DFT results

crystal, space group, functional, result
PS2, C2/m, rev-vdW-DF2, directionally averaged hole effective mass (harmonic mean) 0.338 mₑ
Ag2HgGeS4, I-42m, vdW-DF, volume per atom 25.3 Å3/atom
Ta, Fm-3m, optB88-vdW, electronic density of states near the Fermi level (within about 0.2 eV) 1.220 states/eV per atom; average v_F 5.658 10⁵ m/s
sulvanite Cu3S4V, -, HSE06 hybrid DFT, calculated E_g (direct) 2.404 eV